According to r2SCAN+rVV10, BaMg5Sb4 [P-3m1, #164] has a computed smallest direct gap of 1.57 eV and a computed SOC-corrected band gap of 0.57 eV.
At the r2SCAN+rVV10 level, C16H12BrN [C2] shows a computed smallest direct gap of 4.00 eV.
According to HSE06, KTaSBr4 [C2, #5] has a computed smallest direct gap of 3.02 eV, a computed SOC-corrected band gap of 2.80 eV and a computed smallest direct gap including spin–orbit coupling (SOC) of 2.98 eV.
At the HSE06 level, AgScS2 [R3m] shows a computed smallest direct gap of 3.11 eV and a computed SOC-corrected band gap of 2.39 eV.
According to r2SCAN+rVV10, C16H16BLiO20 [I-4, #82] has a computed smallest direct gap of 4.07 eV.
According to HSE06, K2CO3 [P6_3/mmc, #194] has a computed smallest direct gap of 5.23 eV and a computed SOC-corrected band gap of 5.23 eV.
According to HSE06, BeS [P4_2/mnm, #136] has a computed smallest direct gap of 4.94 eV and a computed SOC-corrected band gap of 4.29 eV. Experiment gives BeS (F-43m) a band gap of 5.5 eV.
At the HSE06 level, C20H18N8NiS4 [P-1, #2] shows a computed smallest direct gap of 2.13 eV and a computed SOC-corrected band gap of 2.06 eV.